MgCdSi2P4 (space group I-4), In on Si's site
functional: r2SCAN, against HSE06's band edges
defect's donor level, below the conduction-band bottom: 1.87 eV
defect's acceptor level, above the valence-band top: 0.24 eV
defect's deepest level, from the nearer band edge: 0.24 eV

CuSi23O48 (space group P1)
functional: DFT (r2SCAN)
density: 1.45 g/cm³
energy above competing phases: 72 meV/atom
cohesive energy: 6.28 eV/atom

TiCu2P (space group I41/amd)
functional: DFT (r2SCAN)
adsorption energy of Cl by r2SCAN: -1.555 eV

As1 Ca2 In1 N4 (space group No. 4)
functional: hybrid DFT (HSE06)
net moment: 0.00 μB/atom

cubic perovskite caesium magnesium fluoride
functional: DFT (r2SCAN)
net moment: 0.00 μB/atom

calcium metaniobate (space group No. 14)
functional: DFT (r2SCAN)
shear modulus: 66 GPa
Young's modulus: 169 GPa

Y3C2 (space group P-3m1)
functional: rev-vdW-DF2
density: 4.71 g/cm³
energy above competing phases: 11 meV/atom
states at Fermi level: 0.45 per eV per atom

(121) In1 Mg4 surface (space group No. 87)
functional: DFT (r2SCAN)
adsorption energy of whole NH3 in r2SCAN: -0.65 eV

Sr3LaNb3O12 (space group R3)
functional: DFT (r2SCAN)
density: 5.71 g/cm³
energy above competing phases: 5 meV/atom
cohesive energy: 6.58 eV/atom

Ge1 O5 Sn1 Sr1 (space group No. 2)
functional: G0W0 with spin-orbit coupling
calculated band gap: 5.11 eV

Hf3 N4 Na1 (space group No. 194)
functional: DFT (r2SCAN)
shear modulus: 99 GPa
Young's modulus: 247 GPa

Ca1 Te4 Y2 (space group No. 10)
functional: DFT (r2SCAN)
electronic permittivity by r2SCAN: 7.14